First-principles data

At the r2SCAN on HSE06 geometries level, Ge_C-V_C in cubic diamond (C) (charge -1, spin 1/2, about C2h symmetry, nucleus: C with 4 C at 1.53 to 1.56 Å, 1.53 Å from the atom with the most spin, mean of 4 alike) (remark: in a test radical the isotropic part was over 25% off the all-electron value) shows an isotropic ¹³C hyperfine coupling a of -6.94 MHz and an axial ¹³C hyperfine coupling b (A∥ = a + 2b) of 0.53 MHz. At the r2SCAN on HSE06 geometries level, Mg on Si's site next to Mg on Si's site in 4H-SiC [P63mc] (4H polytype, charge +1, spin 5/2, on the hexagonal site of Si and the quasi-cubic site of Si, about Cs symmetry, nucleus: C with 4 Si at 1.88 to 1.89 Å, 5.58 Å from the atom with the most spin, mean of 2 alike) (remark: in a test radical the isotropic part was over 25% off the all-electron value) shows an isotropic ¹³C hyperfine coupling a of 4.34 MHz and an axial ¹³C hyperfine coupling b (A∥ = a + 2b) of 2.02 MHz.